## AlCuSi2N4 (I-4)
HSEsol results
calculated VBM–CBM gap: 3.52 eV

## CdKP7 (P321), start: r²SCAN
GW (G0W0 from r2SCAN) results
calculated VBM–CBM gap: 3.24 eV

## Lu2NaOF5 (P1)
HSE06 results
calculated VBM–CBM gap: 7.25 eV

## CuLiS (P4/nmm)
DD-r2SCANH with spin-orbit coupling results
calculated VBM–CBM gap: 2.73 eV
lab value: CuLiS (phase not stated): optical gap = 2.5 eV (forbidden direct transition assumed, sputtered film, optical transmission and reflection)

## AlSbTe (Cc)
r2SCANh results
calculated VBM–CBM gap: 2.04 eV

## Rh6Ca2B3 (P-6m2)
r²SCAN results
calculated VBM–CBM gap: 0.00 eV

## LuLaCs2O4 (C2/m)
HSE06 results
calculated VBM–CBM gap: 3.88 eV

## AlZn2CuSe4 (I-42m)
HSE06 results
calculated VBM–CBM gap: 2.25 eV

## Cs2PtS2 (Immm)
DD-r2SCANH with spin-orbit coupling results
calculated VBM–CBM gap: 2.80 eV

## Mo3LiSe3 (P6_3/m)
HSE06 results
calculated VBM–CBM gap: 0.00 eV

## Fe3Ge (I4/mmm)
r²SCAN results
calculated VBM–CBM gap: 0.00 eV

## MoRb3Br6 (R-3c)
HSE06 results
calculated VBM–CBM gap: 3.68 eV

## BaZnO2 (P3121)
HSE06 results
calculated VBM–CBM gap: 3.98 eV

## Re3AgSe5 (P-1)
HSE06 results
calculated VBM–CBM gap: 0.73 eV

## Pd3CaS4 (Pm-3n)
HSE06 results
calculated VBM–CBM gap: 0.00 eV

## ScCsSe2 (R-3m)
GW (G0W0 from r2SCAN) results
calculated VBM–CBM gap: 2.85 eV

## TiI2F2 (Immm), nonmagnetic calculation
r2SCAN+D4 results
calculated VBM–CBM gap: 0.75 eV

## Sn4NdSb4 (P-3m1)
r2SCAN+rVV10 results
remark: 4f levels left out
calculated VBM–CBM gap: 0.00 eV

## brannerite-type CdV2O6 (C2/m)
HSE06 results
calculated VBM–CBM gap: 3.62 eV

## CuTe (P-6m2)
HSE06 results
calculated VBM–CBM gap: 0.00 eV

## RhCeAs (Pnma)
HSE06 results
calculated VBM–CBM gap: 0.48 eV

## DyRbSe4 (P4/nbm)
r²SCAN results
remark: 4f levels left out
calculated VBM–CBM gap: 0.77 eV

## Cs2GeN2 (C2/m), nonmagnetic calculation
r2SCAN+rVV10 results
calculated VBM–CBM gap: 1.84 eV

## GaIn3Br4 (Pmm2)
HSE06 results
calculated VBM–CBM gap: 1.12 eV

## KSi2N3 (Cmc21)
an optimally tuned hybrid results
calculated VBM–CBM gap: 5.86 eV

## Mn3FeGaS6 (P3m1)
r²SCAN results
calculated VBM–CBM gap: 0.14 eV

## La2C3 (I-43d)
r²SCAN results
calculated VBM–CBM gap: 0.00 eV
lab value: band gap = 0 eV (a metal, no gap)

## Li2TiSiO5 (C2/c)
HSE06 results
calculated VBM–CBM gap: 4.57 eV

## AlK3As2O6 (P-3m1)
HSE06 results
calculated VBM–CBM gap: 4.46 eV

## LiNi2Sn (Pm-3m)
r²SCAN results
calculated VBM–CBM gap: 0.00 eV

## PdLiNaO2 (Imm2)
HSE06 results
calculated VBM–CBM gap: 3.17 eV

## KSH (P21/m)
r2SCANh results
calculated VBM–CBM gap: 4.51 eV